Calculated properties

Formula	Space group	Functional	Calculated lowest direct bandgap [eV]
Li7OsO6	P1	DFT-HSE06	2.89